Calculated properties

F substitutional at the S site of freestanding single-layer 2H-WS$_2$ was studied in r2SCAN+rVV10 with spin–orbit coupling (remark: such values missed their lab check), where its (1+/0) donor level above the valence band equals 0.75 eV, its (1+/0) donor level below the conduction band equals 0.96 eV, its Fermi-level position of the +1/0 charge-state transition, with the vacuum level as zero equals -4.97 eV, its (0/1-) acceptor level above the valence band equals 1.79 eV, its (0/1-) acceptor level below the conduction band equals -0.08 eV and its Fermi-level position of the 0/-1 charge-state transition, with the vacuum level as zero equals -3.93 eV. Within r2SCAN on r2SCAN+rVV10 geometries, a surface Si atom (bonded to O and 3 Si; 2.6 Å below the adsorbate-free surface's top heavy atom) beside reacted H2O2 (split into 2 × OH (on Si)) on Si(100)-(2×1) with every dimer capped by one OH and one H, the OH groups aligned on one side of the row (surface concentration Γ = 0.85 nm⁻²) (remark: other products may be lower) is found to have a Bader atomic charge q(Si) in the electronic ground state of 0.79 e and a Bader charge of Si with the core hole (hole charge included) of -0.29 e. the displacement of H$_2$O from [Fe(H$_2$O)$_6$]³⁺ by CH$_4$N$_2$S to form [Fe(CH$_4$N$_2$S)(H$_2$O)$_5$]³⁺ in aqueous solution (ligand, in any protonation state: thiourea) was studied in r2SCAN-D4/SMD//B3LYP-D4 with 12 explicit outer waters (remark: the same calculation in ωB97M-V/SMD missed its lab check; the method's mean absolute error on like measurements is 1.9 log units; a structure keeps a stray imaginary mode), where its log K for binding at 25 °C equals 1.0. Ti(CH$_3$) on the N/Ti-terminated (100) surface of TiN was studied in r2SCAN+rVV10//rev-vdW-DF2 (remark: the same calculation in rev-vdW-DF2 missed its lab check), where its E$_{form}$ (ref. Ti(s), CH$_4$(g), H$_2$(g)) equals 1.74 eV. The reaction O-H* + MoCl5 → O-MoCl4* + HCl at a full inhibitor layer of (dimethylamino)trimethylsilane (bound by SiMe3(NMe2) + H* → SiC3H9* + C2H7N; 2.5 per nm²) on amorphous HfO$_2$ surface bearing 6.7 OH groups per nm² (1.19 nm² surface unit cell) was studied in HSE06-D3(BJ)//r2SCAN+rVV10 (remark: not checked against measurements; a product has no bond to the surface, and might desorb; a surface atom is drawn up, over an unknown barrier; one patch of a glass that a learned potential made; the separated products may be too high), where its overall reaction energy, separated reactants to separated products equals -1.44 eV. A Zn atom (neighbours O at 1.93, 1.97, 2.03 and 2.08 Å; H at 1.72 Å; nearest metal In at 3.02 Å; 1.72 Å from the defect) at interstitial H (charge 0; as H on metal; nearest metals Zn at 1.7 Å, In at 1.9 Å, In at 3.4 Å, In at 3.5 Å and Zn at 3.6 Å) in amorphous multicomponent oxide with In, Ga and Zn cations in a mole ratio of 3:1:1 was studied in LAK on r2SCAN geometries (remark: a learned potential made the glass; the structure isn't a minimum in HSE06; this form is never the stable one in HSE06), where its integrated s spin density within the atom's PAW sphere equals -0.014 electrons, its p component of the local spin magnetization in the PAW sphere equals -0.012 electrons and its d spin density integrated over the atom's PAW sphere equals 0.107 electrons. the gas-phase reaction SiH3(NsBu2) → SiH(NsBu2) + H2 was studied in transition-state theory on ωB97M(2)//PBE0-D3(BJ) (remark: not checked against measurements), where its common logarithm of the unimolecular rate coefficient in the high-pressure limit (s⁻¹), 200 °C equals -15.5, its common logarithm of the unimolecular rate coefficient in the high-pressure limit (s⁻¹), 300 °C equals -10.4 and its common logarithm of the unimolecular rate coefficient in the high-pressure limit (s⁻¹), 400 °C equals -6.9. C on O's site in β-Ga2O3 in C2/m (on the O site with 3 Ga neighbours at a mean 1.87 Å, net spin 0 μB at charge +2 and 1 μB at charge +1, in a metastable form at charge +2) was studied in r2SCAN + one-dimensional multiphonon theory with HSE06 coupling (remark: one charge is never the lowest (negative U); a lower electronic state was found; other routes probably dominate; depends on where the coupling is taken; such values missed their lab check badly, and real capture can be far faster), where its direct nonradiative multiphonon electron capture cross section at T = 300 K, initial charge state +2 equals 5.2e-16 cm².